First-principles data

## Sn at the W Σ3 (111) symmetric tilt GB with [1-10] tilt axis (bcc), one solute atom per 0.70 nm²
DFT (r2SCAN) results
remark: not checked against measurements
surface segregation energy from a substitutional site in bulk W, solute at its most stable site on either fracture surface (negative if bound): -3.65 eV